* Al1 In1 N3 Sc1 in P3m1, neutral Al-on-In antisite defect, 24-atom cell, from the pure elements: r2SCAN+rVV10 (remark: doubtful: it includes the strain energy of another functional's geometry) defect formation enthalpy ΔH_f -2.37 eV